First-principles data

With PBE+U, we obtain for CoTi2O4 in Fd-3m, cubic a unit cell dimension a of 8.525 Å.
Calculations on KLi2Mn6O12 in P-3, trigonal with PBE+U yield a unit cell dimension a of 9.331 Å and a length of lattice vector c of 2.918 Å.